Crystal; Space group; System; Method; Remark; Result
monoclinic ZrO₂; -; Ge dopant on a Zr site (GeZr), total spin moment of 0 μB in the 0 charge state and 1 μB in the -1 charge state; DD-r2SCAN + one-dimensional multiphonon theory with HSE06 coupling; "one charge is never the lowest (negative U); from an extrapolated curve; near or past the s-wave limit, so it only shows fast capture; such values missed their lab check badly, and real capture can be far faster"; direct multiphonon capture cross-section at 300 K (electron capture at charge 0) 3.1e-14 cm²
molybdenum film growth reaction MoBr₄(g) + 2 HCOOH(g) → Mo(s) + 2 CO₂(g) + 4 HBr(g); -; -; RPBE//rev-vdW-DF2; this method missed its lab check, putting depositions too far uphill; "electronic reaction energy 0.81 eV; reaction free energy with each gas at 1 bar (200 °C) -1.27 eV; reaction free energy with each gas at 1 bar (300 °C) -1.61 eV; reaction free energy with each gas at 1 bar (400 °C) -1.96 eV"
C; Fd3̄m, no. 227; As–vacancy complex (AsC–VC), charge 0, spin 1/2, about C2h symmetry, nucleus: C with 3 C at 1.51 to 1.54 Å and 1 As at 2.01 Å, with the most spin, mean of 4 alike; HSE06; -; "principal ¹³C hyperfine value (smallest in size) 40.0 MHz; principal ¹³C hyperfine value (middle in size) 40.5 MHz; principal ¹³C hyperfine value (largest in size) 99.8 MHz; core-polarization part of the isotropic ¹³C hyperfine coupling -22.5 MHz"
amorphous oxide with a metal composition of In:Ga:Zn = 10:1:1; -; "O atom (neighbours In at 2.09 Å (which has 5 O), In at 2.15 Å (5 O), In at 2.31 Å (5 O), In at 2.51 Å (5 O); 2.47 Å from the defect) at an O vacancy (charge +2; the missing O was bonded to 4 In; nearest metals In at 2.2 Å, In at 2.5 Å, In at 2.6 Å, In at 2.6 Å and In at 3.7 Å), broadening = 1 eV, energy calibrated to expt. ZnO peak"; r2SCAN with a full core hole; "not checked against measurements; a learned potential made the glass"; "peak cross-section of the O K-edge absorption (1st of 4 peaks) 1.14 Mb; peak cross-section of the O K-edge absorption (2nd of 4 peaks) 0.63 Mb; peak cross-section of the O K-edge absorption (3rd of 4 peaks) 0.65 Mb; peak cross-section of the O K-edge absorption (4th of 4 peaks) 0.51 Mb"
gaseous Ag(PH3); -; name: (phosphine)silver; ωB97X-D3(BJ); -; Ag-P distance 2.570 Å
amorphous oxide with a metal composition of In:Ga:Zn = 1:1:2; -; "Ga atom (neighbours O at 1.77, 1.83, 1.86 and 2.06 Å; nearest metal Ga at 2.74 Å; 3.21 Å from the defect) at an O vacancy (charge +2; the missing O was bonded to 2 Ga and 1 Zn; nearest metals Zn at 1.9 Å, Ga at 2.2 Å, Zn at 2.5 Å, Zn at 2.6 Å and Ga at 2.9 Å)"; LAK ΔSCF on r2SCAN geometries; "not checked against measurements; a learned potential made the glass; includes a lasting rearrangement of the glass; without the cell's charged background, about 0.2 eV higher per unit of positive charge"; core-level Ga 2p binding-energy shift (relative to its element's mean in the defect-free film) 0.26 eV
a-InGaO (In:Ga = 3:1); -; "O atom (neighbours In at 2.12 Å (which has 5 O), In at 2.13 Å (5 O), In at 2.21 Å (5 O), In at 2.44 Å (6 O); 1.59 Å from the defect) at an O vacancy (charge +2; the missing O was bonded to 3 In; nearest metals In at 2.3 Å, In at 2.4 Å, In at 2.5 Å, In at 2.8 Å and Ga at 3.7 Å)"; LAK with a full core hole on r2SCAN geometries; "such values missed their lab check; a learned potential made the glass"; "shift of the onset of the O K-edge absorption (relative to the same atom without the defect) 0.08 eV; shift of the centroid of the O K-edge absorption (relative to the same atom without the defect) -0.07 eV"
polar orthorhombic (Pca21) ZrO₂ with Mg on 3.12% of the cation sites and W on 3.12% of the cation sites; -; zero stress, single Zr₃₀MgWO₆₄ SQS, single domain, axis 1 ∥ long axis, axis 3 ∥ P (fluorite reference); PBEsol; not checked against measurements; "piezoelectric constant d33 -2.5 pm/V; piezoelectric constant d31 -3.9 pm/V; piezoelectric constant d32 -2.9 pm/V; piezoelectric constant d15 -3.9 pm/V; piezoelectric constant d24 9.8 pm/V; piezoelectric constant d33,f of a clamped film (along c) -4.59 pm/V"
Ru (0001), bare; -; "reaction Hf(NMe2)4 → C8H23HfN4* + H* (by C-H scission; Hf(NMe2)4 = tetrakis(dimethylamido)hafnium) at a full inhibitor layer of N,N-dimethylaniline (bound by PhNMe2 → C8H10N* + ½ H2; 1.9 per nm²), less one molecule per cell,, cell footprint 1.57 nm²"; optB88-vdW//r2SCAN+rVV10; not checked against measurements; "transition-state energy (relative to the separated reactants) -1.53 eV; activation barrier (from the adsorbed state) 0.47 eV; shift of the transition-state energy by the inhibitor (inhibited less uninhibited surface, each at its best site) 1.20 eV; reaction energy (from the separated reactants to the adsorbed products) -2.13 eV"
amorphous oxide with a metal composition of In:Ga:Zn = 3:2:1; -; "O atom (neighbours Ga at 1.87 Å (which has 4 O), Ga at 1.92 Å (4 O), Ga at 1.92 Å (4 O); 2.65 Å from the defect) at an O vacancy holding one H (charge +1; as H on metal; the missing O was bonded to 2 In and 2 Ga; nearest metals Ga at 2.1 Å, In at 2.2 Å, In at 2.2 Å, Ga at 2.4 Å and In at 3.5 Å)"; r2SCAN; "such values missed their lab check; a learned potential made the glass"; "quadrupole coupling C_Q of ¹⁷O 4.85 MHz; field-gradient asymmetry η 0.09"
gaseous NbBr3⁺; -; doublet, cation of: niobium tribromide; ωB97X-D3(BJ); -; "Hirshfeld charge on the Nb atom 0.78 e; Hirshfeld charge on each Br atom 0.07 e; Hirshfeld spin population on the Nb atom 0.99; Hirshfeld spin population on each Br atom 0.00"
free pair of neutral iron and krypton atoms; -; lowest electronic state found, head-on collision, vs. center-of-mass energy; scalar-relativistic MP2; "not checked against measurements; less sure, as one determinant describes the pair poorly; far from CCSD(T), as second order isn't enough"; distance of closest approach (at 10 eV) 1.561 Å
polar orthorhombic (Pca21) HfO2; -; clamped to the polar phase's (101) plane at -3% biaxial strain, in its own lowest orientation; PBEsol; not checked against measurements; energy relative to the polar Pca21 film 0.0 meV per formula unit
non-crystalline Si₃N₄ with 4.3 surface NH₂ and 4.3 surface NH per square nanometer; -; reaction NH2* + Hacac → acac* + NH3 (Hacac = acetylacetone (enol)), 1.16 nm² surface unit cell, gas-phase pressure of 10 Pa; transition-state theory on optB88-vdW//r2SCAN+rVV10; "r2SCAN+rVV10 missed its lab check on sticking probabilities; a higher saddle may lie on the way; an upper limit; its edge-sharing tetrahedra may be unusually reactive; one patch of a glass that a learned potential made; the slab has a lower form"; "Arrhenius activation energy of the reaction from the adsorbed state (250 °C) 0.85 eV; log10 of the rate constant of the reaction from the adsorbed state in s⁻¹ (250 °C) 3.4; log10 of the reaction probability per collision (250 °C) -6.9"
gaseous GeCl2(OiPr); -; name: dichloro(isopropoxo)germanium; PBE0-D3(BJ)//ωB97X-D3(BJ); "not checked against measurements; the ion is at best metastable"; adiabatic ionization energy 7.85 eV
SiO₂/Si(001) (model 3); -; Si dangling bond (backed by three Si, a model of the Pb1 centre) near the interface, depth in Si = 1.1 Å, relative to interface 1; HISS; "one site in one model; the same calculation in HSE06 failed its lab check"; effective correlation energy U (charge 0) 1.20 eV
gas-phase ion-pair formation e⁻ + AlF3(thf) → AlF3⁻ + THF⁺ + e⁻; -; thf: tetrahydrofuran; B2GP-PLYP-D3(BJ)//ωB97X-D3(BJ); not checked against measurements; thermochemical threshold energy at 0 K 10.10 eV
gas-phase dissociation WOCl4(NHMe2)⁻ → WCl4(NHMe2) + O⁻; -; -; ωB97M-V//ωB97X-D3(BJ); not checked against measurements; dissociation energy at 0 K 7.53 eV
the gas-phase dissociative ionization e⁻ + Sn(GeH3)Cl3 → SnCl3 + GeH3⁺ + 2 e⁻; -; -; ωB97M-V//ωB97X-D3(BJ); not checked against measurements; thermochemical threshold energy at 0 K 10.52 eV
ordered PbZr0.5Ti0.5O3; R3m; Ce-for-Pb substitution, Wyckoff 3a site with 9 O neighbours, mean distance 2.77 Å, chemical potentials set to the elemental phases; HSE06; "a hybrid suits this metal reservoir poorly; not checked against measurements"; "formation energy with Fermi level in mid gap -6.76 eV; most stable charge with Fermi level in mid gap 1 e; formation energy with Fermi level at valence band top (charge +2) -9.82 eV; formation energy with Fermi level at valence band top (charge +1) -8.72 eV; formation energy with Fermi level at valence band top (charge 0) -5.52 eV"
gas-phase dissociative electron attachment e⁻ + Si(O)MeF → SiMeF + O⁻; -; -; B2GP-PLYP-D3(BJ)//ωB97X-D3(BJ); not checked against measurements; thermochemical threshold energy at 0 K 4.86 eV
KHg2-type SrAl₂; -; relaxed using the r2SCAN functional, a the shortest axis and b the longest; PBEsol + Boltzmann transport with a constant mean free path; "the same calculation in r2SCAN missed its lab check; a component's sign depends on the scattering that is assumed; so anisotropic that a polycrystal's value can lie far from the mean"; "ordinary weak-field Hall coefficient at 295 K (negative if electron-like) (field along a) -9.05 ×10⁻¹⁰ m³/C; ordinary weak-field Hall coefficient at 295 K (negative if electron-like) (field along b) 1.92 ×10⁻¹⁰ m³/C; ordinary weak-field Hall coefficient at 295 K (negative if electron-like) (field along c) -4.02 ×10⁻¹⁰ m³/C; ordinary weak-field Hall coefficient at 295 K (negative if electron-like) (averaged over directions) -3.72 ×10⁻¹⁰ m³/C"
Nb₂C; Pnma, no. 62; r²SCAN geometry, b < c < a setting; HSE06; -; mean Fermi velocity 5.05 ×10⁵ m/s
corundum (Al₂O₃); -; Te dopant on an O site (TeO), charge 0, atom: Al with 5 O at 1.76 to 2.25 Å and 1 Te at 2.36 Å, 2.4 Å from the defect; r2SCAN; -; "Bader charge of Al (ground state) 2.46 e; change in the Bader charge of Al (from the perfect crystal) -0.05 e"
methylated amorphous SiO₂ as a model for SiOCH, with 2.8 Si–CH₃ nm⁻² and 1.4 OH nm⁻²; -; "reaction O-H* + Ru(EtCp)2 → O-Ru(EtCp)* + EtCpH (Ru(EtCp)2 = bis(ethylcyclopentadienyl)ruthenium) at a full inhibitor layer of hexamethyldisilazane (bound by SiMe3(NHSiMe3) + H* → SiC3H9* + SiC3H11N; 0.7 per nm²), 1.45 nm² surface unit cell, gas-phase pressure of 10 Pa"; transition-state theory on optB88-vdW//r2SCAN+rVV10; "not checked against measurements; one patch of a glass that a learned potential made; the slab may have a lower form; with estimated vibrations"; "log10 of the net rate per site in s⁻¹, ignoring competing reactions (150 °C) -21.0; log10 of the net rate per site in s⁻¹, ignoring competing reactions (250 °C) -16.3; log10 of the net rate per site in s⁻¹, ignoring competing reactions (350 °C) -13.0"
amorphous InGaZnO4 (cooled at 270 K/ps); -; "Zn atom (neighbours O at 1.87, 2.00 and 2.12 Å; H at 1.64 Å; nearest metal Ga at 2.95 Å; 1.64 Å from the defect) at interstitial H (charge -1; as H on metal; nearest metals Zn at 1.6 Å, In at 2.1 Å, Ga at 2.3 Å, Ga at 2.9 Å and Ga at 3.0 Å)"; LAK ΔSCF on r2SCAN geometries; "not checked against measurements; a learned potential made the glass; usually not the lowest form at this charge; without the cell's charged background, about 0.2 eV higher per unit of positive charge"; core-level Zn 2p binding-energy shift (relative to its element's mean in the defect-free film) 0.01 eV
nitrogen incorporated in place of oxygen in an amorphous oxide of In, Ga and Zn in the atomic ratio 5:1:6; -; O site, originally CN = 4 with r(O–Zn) = 1.91, 1.93, 1.94, 1.98 Å; r2SCAN; "a learned potential made the glass; not checked against measurements, and a related check on crystals missed; one site in one model"; "reaction energy of filling the O vacancy (negative if favourable) (from ½N2, charge 0 when empty and -1 when filled, Fermi level at the conduction band minimum) 0.90 eV; reaction energy of filling the O vacancy (negative if favourable) (from ½N2, charge +2 when empty and -1 when filled, Fermi level at the conduction band minimum) 1.20 eV"
pre-reaction complex of the gas-phase protolysis SnCl₄ + CH₃OH → Sn(CH₃O)Cl₃ + HCl; -; singlet spin state; ωB97X-D3(BJ); -; "entropy at 298 K and 1 bar relative to the separated reactants -137.3 J/(mol K); total Hirshfeld charge on the first reactant's atoms -0.18 e"
a parallel bilayer of MoS2 in AbA BcB stacking; -; at -1% biaxial strain, sites lettered from the bottom, anions in capitals; rev-vdW-DF2; "not checked against measurements; sensitive to the choice of valence shells"; interlayer spacing between the facing atomic planes 3.038 Å
H₂_i molecule in a-In-Ga-Zn-O at an In:Ga:Zn atomic ratio of 2:2:1; -; void-adjacent site average, E_F = E_CBM, vs. H₂(g); HISS; "a learned potential made the glass; not checked against measurements"; formation energy (charge 0, where H2 stays whole) 0.16 eV
a-InZnO (In:Zn = 1:3); -; "O atom (bonded to 1 In and 3 Zn; to 1 In and 4 Zn without the defect; 3.80 Å from the defect) at an O vacancy holding one H (charge -1; as H on metal; the missing O was bonded to 1 In and 3 Zn; nearest metals In at 1.4 Å, Zn at 1.8 Å, Zn at 2.1 Å, Zn at 2.7 Å and Zn at 3.3 Å)"; HSE06 on r2SCAN geometries; "such values missed their lab check; a learned potential made the glass; it may ionize in a larger cell; metals trap two of the electrons, and in HSE06 such forms are almost never as stable as charge +1"; quadrupole coupling C_Q of ¹⁷O 2.44 MHz
two-layer H-MoTe₂ slab with parallel orientation and AbA-BcB stacking order; -; under +4% biaxial strain, stacking listed bottom to top, anions in uppercase; rev-vdW-DF2 with spin-orbit coupling; not checked against measurements; "valence band maximum relative to the vacuum above (at Γ) -4.812 eV; share of the valence band maximum on layer 1 from the bottom 46 %; share of the valence band maximum on layer 2 from the bottom 54 %; conduction band minimum relative to the vacuum above (at K) -4.491 eV; share of the conduction band minimum on layer 1 from the bottom 100 %; share of the conduction band minimum on layer 2 from the bottom 0.00 %"